## ordered W0.5Mo0.5Te2 (#59)
HSE06@PBE results
calculated smallest direct gap: 1.285 eV

## GaAlB2N4 (#156), (11-20) facet, 5.8 Å thin film
HSE06@PBE results
calculated smallest direct gap: 3.230 eV